Calculated properties

| compound | system | theory | average length of the Al–C bonds [Å] | min. intermol. H-H dist. [Å] | shortest intermolecular C···H distance [Å] | min. intermol. C-C dist. [Å] | shortest intermolecular Al···C distance [Å] |
|---|---|---|---|---|---|---|---|
| solid Al(tBu)3 | molecular crystal, P21/c, Z = 8 (primitive cell), ordered model of the disordered structure | rev-vdW-DF2 | 2.024 | 2.16 | 2.86 | 3.52 | 2.85 |